Compound	Space group	Case	Functional	Remark	¹⁷O hyperfine coupling (A_xx + A_yy + A_zz)/3 [MHz]	Anisotropic part b of the ¹⁷O hyperfine interaction (A∥ = a_iso + 2b) [MHz]
monoclinic HfO2	P21/c	Ba on Hf's site next to N on O's site, charge +2, spin 1/2, on the O site with 3 Hf at a mean 2.08 Å, about C1 symmetry, nucleus: O with 1 N at 1.36 Å, 2 Hf at 2.15 to 2.27 Å and 1 Ba at 2.54 Å, 1.36 Å from the atom with the most spin	r2SCAN on HSE06 geometries	in a test radical the isotropic part was over 25% off the all-electron value	-22.8	-25.4